Task: estimate the DFT-PBEsol result for Li<sub>2</sub>TaNbO<sub>6</sub> (space group R3) (+1.5% shear deformation between [11-20] and [0001]).
Answer: calculated smallest direct gap 3.407 eV

Q: What does PBE+D3 give for Ca<sub>2</sub>SnTeO<sub>6</sub> (space group C2/m)?
A: The calculated smallest direct gap is 1.907 eV.